Computed values

Calculations on acac(ads) + H2O(ads) → Hacac(ads) + OH(ads) on Mo(321) (Hacac: acetylacetone (enol), acac: acetylacetonate) with r2SCAN+rVV10//rev-vdW-DF2 (remark: not checked against measurements) yield a reaction energy relative to isolated adsorbed species, without coadsorbate interactions of -0.54 eV.
With r2SCAN+rVV10//rev-vdW-DF2, we obtain for the H-transfer step from adsorbed CH3CH2CH2 to the Rh(211) surface, CH3CH2CH2* → CH3CH2CH* + H* (remark: not checked against measurements; the slab's lower magnetic state isn't used) a reaction energy relative to isolated adsorbed species, without coadsorbate interactions of -0.22 eV.
With rev-vdW-DF2, we obtain for F ligand loss on Al/Ni-terminated NiAl(110) (Al(CH3CH(CH2)CH3)F2* → Al(CH3CH(CH2)CH3)F* + F*) (remark: this method puts whole depositions too far uphill) a reaction energy relative to isolated adsorbed species, without coadsorbate interactions of 0.75 eV.
With HSE06-D3(BJ)//r2SCAN+rVV10 with a CCSD(T) cluster correction, we obtain for the etch step (*Si)SiH3 + H(g) → *Si• + SiH4(g) (H• breaking the last Si-Si back bond; once the site has reacted with 2 H2) on Si(100)-(2×1), with one H on each dimer atom (1.18 nm² cell) (remark: not checked against measurements) a reaction energy before product desorption, relative to the separated reactants of -1.64 eV.
With rev-vdW-DF2, we obtain for CH3CCH* → CH3CC* + H* on the Si-terminated CoSi2(111) surface (remark: not checked against measurements) a reaction energy relative to isolated adsorbed species, without coadsorbate interactions of 0.81 eV.
Calculations on the reaction O-H* + Ru(EtCp)(NC4H4) → O-Ru(NC4H4)* + EtCpH (Ru(EtCp)(NC4H4) = (ethylcyclopentadienyl)(pyrrolyl)ruthenium) on a-TiO2 (4.1 OH/nm²) (supercell area of 1.46 nm²) with optB88-vdW//r2SCAN+rVV10 (remark: not checked against measurements; one patch of a glass that a learned potential made; other bonds change too) yield a net reaction energy with reactants and products at infinite separation of 2.84 eV and a by-product desorption energy of 3.07 eV.
Calculations on the reaction Si-N + NH3 → Si-NH2 + H-N of one molecule with one Si-N bond in amorphous Si36N22C28H54 (SiCN:H, [H] = 39 at.%) (attack on Si with 2 N and 2 C neighbours at one 1.77 Å bond selected for a low-lying transition state, the departing N having 1 H and 2 Si neighbours at 116° and 118° to the bond) with r2SCAN+rVV10 (remark: this method missed its lab check on reaction energies; the glass is a bond-switching model) yield a reaction energy ΔE referenced to the isolated molecule and the bare glass, negative if favorable of -0.30 eV.
Calculations on the surface reaction cyclo[C(CH2CH3)CH2CH2CHCHCH](ads) → cyclo[C(CH2CH3)CH2CHCHCHCH](ads) + H(ads) on Ru(10-11) with r2SCAN+rVV10//rev-vdW-DF2 (remark: not checked against measurements) yield a reaction energy relative to isolated adsorbed species, without coadsorbate interactions of -0.77 eV.